Computed values

According to r2SCAN, B4-type ZnO with 50% of its cation sites occupied by Mg, columnar dopant ordering along the c axis (stress-free, Zn24Mg24O48 cell) (remark: not checked against measurements) has a κ_⊥ (static, perpendicular to c, fixed strain) of 6.74 and an ε_zz (static, z ∥ c) at constant strain of 7.74.

At the r2SCAN level, a Ga vacancy with added 3 H near the interface of amorphous Al2O3 on amorphous InGaZnO4 (0.4 Å into the amorphous InGaZnO4 from interface 1) (remark: one site in one model; not checked against measurements) shows an E_bind(3 H) referenced to free atoms, positive for binding, at E_F = E_C of a-InGaZnO4 of 11.86 eV.

According to scalar-relativistic CCSD(T), an isolated pair of neutral S and Pt atoms (lowest electronic state found, head-on collision, by centre-of-mass energy) (remark: not checked against measurements) has a turning-point distance for a collision energy of 300 eV of 0.829 Å and a turning-point distance for a collision energy of 1000 eV of 0.593 Å.

At the HSE06 on r²SCAN+rVV10 geometries level, layered hexagonal (held flat) Al0.67Sc0.33N with Ca on 18.8% of the cation sites and compensating vacancies on 6.25% of the N sites (stress-free, one quasi-random Al23Sc16Ca9N45 cell) (remark: not checked against measurements) shows a VBM position with the wurtzite VBM as zero, anion-aligned of 0.29 eV and a ΔCBM vs. wurtzite, anion alignment of -0.58 eV.

According to rev-vdW-DF2, the O_Co defect 0.2 Å beneath the Al/Co-terminated (110) surface of CoAl (O relaxes off the site) (remark: this method missed its lab check on pure metals; metastable, as the impurity lies lower away from the site) has a ΔE_subst with H2O(g) → O + H2(g) as the O source and ferromagnetic Co(s) as the Co sink of -0.32 eV and a seg. energy (ref. like site at depth 4.1 Å, negative favors this site) of -1.92 eV.

According to scalar-relativistic PBE0, an isolated pair of neutral K and Ni atoms (lowest electronic state found, relative to the separate atoms) (remark: not checked against measurements) has a V(r = 1.1 Å) of 39.89 eV, a V(r = 1.2 Å) of 24.65 eV, a V(r = 1.3 Å) of 14.95 eV, a V(r = 1.4 Å) of 8.920 eV, a V(r = 1.5 Å) of 5.272 eV and a V(r = 1.6 Å) of 3.127 eV.

At the detailed balance with unit sticking on optB88-vdW//rev-vdW-DF2 level, Ti(CH3)Cl3 adsorbed on N/Ti-terminated TiN(100) (remark: the same calculation in rev-vdW-DF2 missed its lab check on binding energies) shows a common logarithm of the desorption rate coefficient k_des in s⁻¹ at 200 °C of -18.3, a common logarithm of the desorption rate coefficient k_des in s⁻¹ at 300 °C of -11.9 and a common logarithm of the desorption rate coefficient k_des in s⁻¹ at 400 °C of -7.3.

According to transition-state theory with Eckart tunneling on r²SCAN-D4//ωB97X-D3(BJ) (ωB97X-V for some structures), the gas-phase reaction MoOF4 + Si(OH)(CH3)(OSiH3)2 → MoO(OSi(CH3)(OSiH3)2)F3 + HF (second reactant: a molecular model of a silanol beside a methyl; surface modeled: a low-k organosilicate) (remark: not checked against measurements) has a log₁₀[k_∞(100 °C)/(cm³ molec⁻¹ s⁻¹)] of -15.7, a log₁₀[k_∞(200 °C)/(cm³ molec⁻¹ s⁻¹)] of -15.8, a log₁₀[k_∞(300 °C)/(cm³ molec⁻¹ s⁻¹)] of -15.8 and a log₁₀[k_∞(400 °C)/(cm³ molec⁻¹ s⁻¹)] of -15.8.